Computed values

Within HISS, the N interstitial (N_i) in monoclinic zirconia (space group P2_1/c) (N↑ − N↓ equivalent to 0 μB at q = -1 and 1 μB at q = -2) (remark: a lower electronic state was found; one charge is never the lowest (negative U); one vibration describes it poorly; such values missed their lab check) is found to have a S_HR in charge state -1, from the geometry of charge state -2 of 77, an effective phonon energy at charge -1, -1/-2 configuration coordinate of 45 meV and an effective phonon energy at charge -2, -1/-2 configuration coordinate of 34 meV.

An oxygen–zirconium divacancy (Va_O–Va_Zr) in HZO (HfZrO4) (space group Pc) (O site, CN = 2 Hf + 2 Zr, ⟨d⟩ = 2.19 Å, M = 0 μB (q = +2) and 1 μB (q = +1), metastable geometry for q = +1) was studied in DD-r²SCAN (remark: a lower electronic state was found; one vibration describes it poorly; such values missed their lab check), where its S_HR in charge state +2, from the geometry of charge state +1 equals 32, its effective phonon energy at charge +2, +2/+1 configuration coordinate equals 80 meV, its S_HR in charge state +1, from the geometry of charge state +2 equals 130 and its effective phonon energy at charge +1, +2/+1 configuration coordinate equals 31 meV.

A P-for-Si substitution (P_Si) in zircon (ZrSiO4) (total magnetic moment 1 μB for q = 0 and 0 μB for q = -1, metastable configuration at q = 0) was studied in r2SCAN meta-GGA (remark: one charge is never the lowest (negative U); it has rearranged away from the named sites; a lower electronic state was found; one vibration describes it poorly; such values missed their lab check), where its S_HR in charge state 0, from the geometry of charge state -1 equals 38, its effective phonon energy at charge 0, 0/-1 configuration coordinate equals 71 meV, its S_HR in charge state -1, from the geometry of charge state 0 equals 31, its effective phonon energy at charge -1, 0/-1 configuration coordinate equals 53 meV and its emission linewidth at 0 K for hole capture by the -1 charge state equals 0.53 eV.

Within HISS, a N-for-O substitution (N_O) in magnesium oxide (MgO) (space group Fm-3m) (N↑ − N↓ equivalent to 1 μB at q = +2 and 2 μB at q = +1) (remark: one charge is never the lowest (negative U); a lower electronic state was found; one vibration describes it poorly; from an extrapolated curve; such values missed their lab check) is found to have a S_HR in charge state +2, from the geometry of charge state +1 of 22.

Within DD-r²SCAN, an O self-interstitial (O_i) in hafnium oxide (HfO2) (space group Pca2_1) (total magnetic moment 0 μB for q = +2 and 1 μB for q = +1, metastable configuration at q = +2) (remark: a lower electronic state was found; one charge is never the lowest (negative U); one vibration describes it poorly; such values missed their lab check) is found to have a S_HR in charge state +2, from the geometry of charge state +1 of 27, an effective phonon energy at charge +2, +2/+1 configuration coordinate of 52 meV, a S_HR in charge state +1, from the geometry of charge state +2 of 170, an effective phonon energy at charge +1, +2/+1 configuration coordinate of 26 meV and a photoluminescence linewidth at 0 K for recombination of a conduction-band electron with the defect in charge state +2 of 1.04 eV.

Within r2SCAN meta-GGA, a Zn–vacancy defect pair (Zn_In–Va_In) in cubic indium oxide (on In bonded to 6 O at 2.18 Å on average and In bonded to 6 O at 2.19 Å on average, magnetization 0 μB per cell at charge -2 and 1 μB per cell at charge -3, not the lowest-energy form at charge -2) (remark: one charge is never the lowest (negative U); a lower electronic state was found; the pair isn't bound at some charges; one vibration describes it poorly; such values missed their lab check) is found to have a S_HR in charge state -2, from the geometry of charge state -3 of 20, an effective phonon energy at charge -2, -2/-3 configuration coordinate of 50 meV and an effective phonon energy at charge -3, -2/-3 configuration coordinate of 29 meV.

Within DD-r²SCAN, a Sn-for-La substitution (Sn_La) in hexagonal lanthanum oxide (space group P-3m1) (total magnetic moment 0 μB for q = -1 and 1 μB for q = -2, metastable configuration at q = -1) (remark: one charge is never the lowest (negative U); one vibration describes it poorly; from an extrapolated curve; such values missed their lab check) is found to have a S_HR in charge state -2, from the geometry of charge state -1 of 96.

Within HSE06 hybrid DFT, a vacant Sc site (Va_Sc) in bixbyite scandium oxide (on Sc bonded to 6 O at 2.12 Å on average, magnetization 0 μB per cell at charge -1 and 1 μB per cell at charge -2, not the lowest-energy form at charge -2) (remark: one charge is never the lowest (negative U); a lower electronic state was found; one vibration describes it poorly; such values missed their lab check) is found to have a S_HR in charge state -1, from the geometry of charge state -2 of 24, an effective phonon energy at charge -1, -1/-2 configuration coordinate of 112 meV, a S_HR in charge state -2, from the geometry of charge state -1 of 86 and an effective phonon energy at charge -2, -1/-2 configuration coordinate of 44 meV.